## weberite-type Sm3TaO7 (space group C2221)
DFT-r2SCAN results
static dielectric constant ε_0: 23.2

## alpha-KAlH4
DFT-r2SCAN results
static dielectric constant ε_0: 7.5

## Sc3GaO6 (space group Cmc21)
DFT-r2SCAN results
static dielectric constant ε_0: 16.9

## zinc-blende ZnSe
DFT-r2SCAN results
static dielectric constant ε_0: 9.5
expt.: static permittivity = 9.2 (zincblende)